1. TiBr₂ (P3̄m1, #164): rev-vdW-DF2 (remark: has imaginary modes; open d shells are described poorly without a U) shortest bromine-titanium distance 2.622 Å